| crystal | symmetry | functional | volume [Å³ per atom] |
|---|---|---|---|
| tetragonal Ba2PdPt3Al4 | P-4m2, No. 115 | DFT (r2SCAN) | 21.1 |
| PuGe3 | Pm-3m | DFT (r2SCAN) | 19.3 |
| CuCoCrO4 | P4122 | r²SCAN+U | 9.7 |
| rhombohedral CsNa2NpF6 | R3, No. 146 | DFT (r2SCAN) | 17.2 |
| trigonal NiRh3Ga2 | P-3m1, No. 164 | DFT (r2SCAN) | 13.2 |
| rhombohedral RbBiBe2F8 | R32, No. 155 | DFT (r2SCAN) | 14.8 |
| K3CoH6 | Pnma | DFT (r2SCAN) | 15.0 |
| monoclinic KLiPu2Cl8 | P2/m, No. 10 | r²SCAN+rVV10 | 28.6 |